We ran r2SCAN on intermetallic Sr12InGa6 (space group Im-3) and found that its magnetic moment per atom is 0.2 μB per atom.
When CuHgSBr (space group Pmma) is calculated with r2SCAN+rVV10, the n-type DOS effective mass is 0.32 m₀, the conduction-band effective DOS at 300 K is 4.5e+18 cm^-3, the ΔE to next CB is 0.62 eV, the hole effective mass mp* is 1.1 m₀, the hole DOS effective mass is 3.2 m₀ and the effective valence band density of states (300 K) is 1.4e+20 cm^-3.
When KTh2V3O12 (potassium thorium vanadium oxide) (space group C2/c) is calculated with r2SCAN, the K 3p orbital occupancy per atom is 6.0, the potassium 3p band centre (filled states only, valence band top at zero) is -10.93 eV, the Th 6d orbital occupancy per atom is 1.3, the thorium 6d band centre (filled states only, valence band top at zero) is -3.06 eV, the Th 5f orbital occupancy per atom is 0.6 and the thorium 5f band centre (filled states only, valence band top at zero) is -1.93 eV.
When Sc2RuP (scandium ruthenium phosphide) (space group Amm2) is calculated with r2SCAN, the mean imaginary dielectric constant ε₂ due to interband transitions at wavelengths of 800 to 2500 nm is 33.
When Sb(SeO3)2 (space group R3) is calculated with r2SCAN+rVV10, the real part of the relative permittivity at 633 nm is 4.8 and the imaginary part of the dielectric constant at a wavelength of 633 nm is 0.05.
We ran r2SCAN on Ti3Nb2Ir (space group Cmmm) and found that its bare Drude plasma energy is 4.07 eV, its lowest principal unscreened plasma frequency is 3.78 eV, its lowest volume plasmon energy Ep is 11.48 eV, its fraction of incident sunlight absorbed by an opaque specimen is 36 %, its visible transmittance T_vis at a film thickness of 10 nm is 15 % and its bandwidth of hyperbolic dispersion is 0.00 eV.
When Nb2IrPd (space group P4/mmm) is calculated with r2SCAN, the 11 component of the elastic stiffness tensor in Voigt notation is 416 GPa, the 12 component of the elastic stiffness tensor in Voigt notation is 122 GPa, the 13 component of the elastic stiffness tensor in Voigt notation is 155 GPa, the 33 component of the elastic stiffness tensor in Voigt notation is 390 GPa, the 44 component of the elastic stiffness tensor in Voigt notation is 122 GPa and the 66 component of the elastic stiffness tensor in Voigt notation is 35.5 GPa.
We ran r2SCAN on YbB4 (ytterbium boride) (space group P4/mbm) and found that its PDOS(EF) of ytterbium 5d orbitals per eV per atom of Yb is 0.20, its PDOS(EF) of ytterbium 4f orbitals per eV per atom of Yb is 1.81 and its PDOS(EF) of boron 2p orbitals per eV per atom of B is 0.075.
When Cu2CdGeTeSe3 (space group Cm) is calculated with r2SCAN+rVV10, the 46 component of the elastic stiffness tensor in Voigt notation is -0.5 GPa.
We ran r2SCAN on intermetallic Ba2Pd6ZnIn (space group R-3) and found that its 15 component of the elastic stiffness tensor in Voigt notation is 3.5 GPa.
We ran r2SCAN+rVV10 on C16H14N2O4 (space group P-1) and found that its bulk modulus is 20 GPa.
We ran r2SCAN on HfZrC2 (hafnium zirconium carbide) (space group R-3m) and found that its bare Drude plasma energy is 3.46 eV, its lowest volume plasmon energy Ep is 16.47 eV, its fraction of incident sunlight absorbed by an opaque specimen is 52 %, its visible transmittance T_vis at a film thickness of 10 nm is 33 %, its bandwidth of hyperbolic dispersion is 0.00 eV and its mean imaginary dielectric constant ε₂ due to interband transitions at wavelengths of 800 to 2500 nm is 25.